Calculated properties

At the GGA-PBEsol level, the O interstitial at the (2 -3 5)/(-1 0 -1) asymmetric GB (104°) of NiSi (MnP structure) (156 sites prescreened with a machine-learned potential, this one at rank 49 from the most stable, 0.79 solute atoms per square nanometre) (remark: not checked against measurements; may depend on the cell's size) shows an E_seg (vs. most stable site in bulk NiSi, negative = bound) of -0.71 eV.